Computed values

| Compound | Space group | Theory | ρ [g/cm³] | Cohesive energy of the solid [eV atom⁻¹] | experimental value |
|---|---|---|---|---|---|
| inverse spinel NiFe2O4 | Imma, orthorhombic | r2SCAN | 5.44 | 5.20 | NiFe2O4 (spinel, Fd-3m): density = 5.268 g/cm³ |